Calculated properties

[PBEsol] wurtzite-structure GaN, (0001) film at 0% biaxial strain (remark: not checked against measurements): longitudinal sound speed along c at open circuit = 7.96 km/s
[scalar-relativistic CCSD(T)] Sn + Os system (two neutral atoms in free space), lowest electronic state found, relative to the separate atoms (remark: not checked against measurements; lacks spin-orbit coupling, which matters here): interaction energy (1.1 Å apart) = 191.2 eV, interaction energy (1.2 Å apart) = 123.9 eV, interaction energy (1.3 Å apart) = 80.31 eV, interaction energy (1.4 Å apart) = 52.04 eV, interaction energy (1.5 Å apart) = 33.68 eV, interaction energy (1.6 Å apart) = 21.21 eV
[PBEsol] LaPt2B (P6222), r2SCAN structure: ballistic conductance per area (across the (0001) plane) = 0.305 ×10¹⁵ S/m², ballistic conductance per area (across the (10-10) plane) = 0.222 ×10¹⁵ S/m², ballistic conductance per area (across the (11-20) plane) = 0.224 ×10¹⁵ S/m², ballistic conductance per area (across the (10-11) plane) = 0.254 ×10¹⁵ S/m²
[r2SCAN+rVV10] a-Al2O3 with 7.2 F atoms/nm², etch step *AlF2 + *O + HF(g) + H2O(g) → *AlF2-F + *O-H + H2O(g) (HF splitting its H-F bond over AlF2 and O, with H2O as the proton's relay), at a site with one Al that starts bonded to F at 1.65, F at 1.72, O at 1.79 and O at 1.82 Å, 1.11 nm² cell (remark: not checked against measurements; a higher saddle may lie on the way; one patch of a glass that a learned potential made; one site of one small amorphous model; other bonds change too; the barrier may be largely the molecule's release from another site; the saddle covers only a later part of the step; the surface is metastable, as it has a lower form): activation barrier (from the adsorbed state) = 0.57 eV, transition-state energy (relative to the separated reactants) = -1.71 eV
[rev-vdW-DF2] dissociation of adsorbed BNB into adsorbed BN and B on Mo(110): N-B distance in the transition state (breaking bond) = 2.00 Å, magnitude of the transition state's imaginary frequency (rigid slab) = 334 cm-1, net Bader charge on the adsorbate in the transition state = -1.66 e, zero-point correction to the forward barrier = -0.05 eV
[rev-vdW-DF2//r2SCAN+rVV10] amorphous SiO2 with 4.1 F per nm², etch step (*O)SiF3 + HF(g) + HF(g) → *OH + HF(g) + SiF4(g) (HF breaking the last Si-O back bond, with a second HF as the proton's relay; once the site has reacted with 1 HF), at the Si that starts bonded to F at 1.56, F at 1.57, F at 1.57 and O at 1.61 Å, whose 1.61 Å bond breaks, 1.45 nm² cell (remark: r2SCAN+rVV10 missed its lab check on barriers; one patch of a glass that a learned potential made; one site of one small amorphous model; the surface is metastable, as it has a lower form): activation barrier (from the adsorbed state) = 0.67 eV, transition-state energy (relative to the separated reactants) = 0.04 eV, reverse barrier (from the adsorbed products) = 0.88 eV, overall barrier (largest rise from any state to a later one, desorption included) = 0.67 eV
[r²SCAN] the (112) twin boundary in monoclinic HfO2 (remark: not checked against measurements; a lower structure may exist): grain boundary energy = 1.603 J/m², excess volume per area = 0.56 Å
[transition-state theory on ωB97M-V//PBE0-D3(BJ)] the gas-phase reaction Ti(NEt2)4 → TiH(NEt2)3 + EtN=CHMe (remark: not checked against measurements): log10 of the high-pressure rate constant in s⁻¹ (200 °C) = -8.0, log10 of the high-pressure rate constant in s⁻¹ (300 °C) = -4.4, log10 of the high-pressure rate constant in s⁻¹ (400 °C) = -1.8
[LAK on r2SCAN geometries] amorphous InGaZnO4 with a low mass density of 5.24 g cm⁻³, O atom (bonded to 2 In and 2 Ga; 2.77 Å from the defect) at an O vacancy holding one H (charge -1; as H on metal; the missing O was bonded to 2 Ga and 1 Zn; nearest metals Ga at 2.0 Å, Ga at 2.2 Å, In at 2.6 Å, Zn at 2.6 Å and Ga at 3.3 Å) (remark: such values missed their lab check; a learned potential made the glass; it may ionize in a larger cell; metals trap two of the electrons, and in HSE06 such forms are almost never as stable as charge +1): quadrupole coupling C_Q of ¹⁷O = 2.21 MHz
[r²SCAN] cubic copper (Fm-3m), lithium replacing copper at the intrinsic stacking fault on the (111) plane (remark: this method missed its lab check): change in the fault energy per 1% of sites (estimated for a dilute random solution) = -1.2 mJ/m²
[detailed balance with unit sticking on rev-vdW-DF2] chd adsorbed on Mo/N-terminated β-Mo2N(001), chd: 1,3-cyclohexadiene (remark: this method missed its lab check on binding energies): log10 of the desorption rate constant in s⁻¹ (200 °C) = -10.7, log10 of the desorption rate constant in s⁻¹ (300 °C) = -5.6, log10 of the desorption rate constant in s⁻¹ (400 °C) = -2.0
[r²SCAN] C (Fd-3m), La on C's site, charge +1: distance from La to C (the nearest C) = 1.90 Å, stretching force constant between La and C (the nearest C) = 27.5 eV/Å², distance from La to C (the 2nd to 4th nearest C) = 2.04 Å, stretching force constant between La and C (the 2nd to 4th nearest C) = 22.4 eV/Å²
[r²SCAN] hexagonal ruthenium (P6_3/mmc), freestanding 1.71-nm-thick (0001)-oriented thin film, 8 atomic layers (remark: this method missed its lab check on elements' work functions): work function = 4.99 eV
[ωB97X-D3(BJ)] gaseous Hf(Si(OSiH3)3)Cl3: dipole moment = 1.79 D
[r2SCAN-D4//ωB97X-D3(BJ)] product complex in the VOCl2 + SiH3Cl abstraction channel of the gas-phase VOCl3 + SiH3 reaction, doublet (remark: not checked against measurements): enthalpy at 298 K relative to the separated reactants = -153.2 kJ/mol
[RPBE-D3//r2SCAN+rVV10] HfCp(NMe2)3 adsorbed on β-Si3N4(0001) with 6.0 OH and 6.0 NH per nm², coverage 0.67 per nm², reacted: HfC11H24N3 (with H from the surface, on O) (remark: not checked against measurements; the surface is metastable, as it has a lower form; other products may be lower): reactive adsorption energy from the gas (negative if exothermic) = -1.22 eV
[PBE0-D3(BJ)//ωB97X-D3(BJ)] gaseous NEtMe, name: ethylmethylaminyl radical (remark: this method's mean absolute error is over its lab check's limit): adiabatic electron affinity = 0.49 eV
[ωB97X-D3(BJ)] gas-phase reaction MoOCl4 + Si(OH)(CH3)(OSiH3)2 → MoO(OSi(CH3)(OSiH3)2)Cl3 + HCl, second reactant: a molecular model of a silanol beside a methyl; surface modeled: a low-k organosilicate: activation entropy at 298 K and 1 bar (from separated reactants, singlet path) = -212.0 J/(mol K), zero-point contribution to the activation enthalpy (from separated reactants, singlet path) = -6.7 kJ/mol
[RPBE//rev-vdW-DF2] the reaction Ta(NH3)I3* → TaI3* + NH3* on N-terminated ε-TaN(10-11) (remark: only an estimate, as no saddle converged): activation barrier from the adsorbed reactant = 0.54 eV
[HSE06 ΔSCF on r2SCAN geometries] amorphous indium zinc oxide with an atomic In:Zn ratio of 1:2, metal with a share of the trapped electrons at interstitial H (charge -1; with two electrons trapped on metals) (remark: not checked against measurements; a learned potential made the glass; most sites may ionize in a larger cell; most sites are probably less stable than at charge +1): scatter (1σ) of the core-level Zn 2p binding-energy shift (over 4 sites where that is Zn) = 0.28 eV
[r2SCAN+rVV10] h-boron nitride, Al in an interstitial position (remark: this charge state isn't settled): distance from the Al atom to its nearest neighbour, N (charge -2) = 1.84 Å
[harmonic transition-state theory on optB88-vdW//rev-vdW-DF2] surface reaction Al(CH3CH(CH2)CH3)2Cl(ads) → Al(CH3CH(CH2)CH3)Cl(ads) + CH3CH(CH2)CH3(ads) on CoAl(110) with mixed Al/Co termination (remark: the same calculation in rev-vdW-DF2 missed its lab check on barriers; no saddle, as the path falls straight to the products): log10 of the forward rate constant in s⁻¹ (200 °C) = 11.4, log10 of the forward rate constant in s⁻¹ (300 °C) = 11.6, log10 of the forward rate constant in s⁻¹ (400 °C) = 11.8, log10 of the backward rate constant in s⁻¹ (300 °C, per site at unit coverages) = 8.8, log10 of the reaction probability per collision from the gas (300 °C) = 0.0
[transition-state theory on ωB97M-V//r2SCAN+rVV10] hydroxylated monoclinic ZrO2(-111), with 4.5 bridging OH per nm², reaction C4H10O3P* + H2O → BuPO3H2 + OH* at a full inhibitor layer of butylphosphonic acid (bound by BuPO3H2 + OH* → PC4H10O3* + H2O; 4.5 per nm²), 1.33 nm² cell, gas at 10 Pa (remark: r2SCAN+rVV10 missed its lab check on layers' densities and losses; a higher saddle may lie on the way; other bonds change too; the reference surface relaxed to a lower form): log10 of the net rate per site in s⁻¹, ignoring competing reactions (150 °C) = -14.8, log10 of the net rate per site in s⁻¹, ignoring competing reactions (250 °C) = -10.1, log10 of the net rate per site in s⁻¹, ignoring competing reactions (350 °C) = -6.9, log10 of the net rate per site in s⁻¹, ignoring competing reactions (450 °C) = -4.6
[harmonic transition-state theory on RPBE//rev-vdW-DF2] the reaction Mo(CH3C(CH2)(CH3)N)((CH3)3CN)* → Mo((CH3)3CN)* + CH3C(CH2)(CH3)N* on Si-terminated hexagonal MoSi2(10-11) (remark: the saddle has no imaginary mode on a rigid slab): log10 of the forward rate constant in s⁻¹ (200 °C) = 2.0, log10 of the forward rate constant in s⁻¹ (300 °C) = 3.9, log10 of the forward rate constant in s⁻¹ (400 °C) = 5.3, log10 of the backward rate constant in s⁻¹ (300 °C, per site at unit coverages) = 2.3